compound & symmetry & functional & calculated band gap E$_{g}$ [eV] \\
\hline
Br$_{4}$LiNaRb$_{2}$ & P4mm, no. 99 & DD-RSH-CAM & 6.73 \\